PET-OMAD-S (machine-learned potential) gives Li<sub>3</sub>CsS<sub>2</sub> (P-3m1) a Hill shear modulus of 3.75 GPa, a VRH Young's modulus of 9.85 GPa, an elastic stiffness constant C<sub>11</sub> of 15.43 GPa, an elastic stiffness constant C<sub>12</sub> of 8.60 GPa, an elastic stiffness constant C<sub>13</sub> of 6.97 GPa and an elastic stiffness constant C<sub>33</sub> of 8.57 GPa. DFT (PBE) predicts that CoPdSi2 (P4mm) (remark: doubtful) has a density of states within about 0.2 eV of the Fermi energy of 0.465 states/eV per atom. DFT (PBE) predicts that Ga<sub>3</sub>AlO<sub>6</sub> (R3) (+3% biaxial strain in the (0001) plane, other dimensions held) has a mean distance to the closest neighbouring atom of 1.971 Å, a min. O–1NN distance of 1.943 Å and a first-shell O bond distance (max.) of 2.168 Å. r2SCAN meta-GGA gives a two-dimensional crystal of PdPtS<sub>4</sub> (+1.5% biaxial strain in its plane) a conduction band minimum below the vacuum level of 5.31 eV.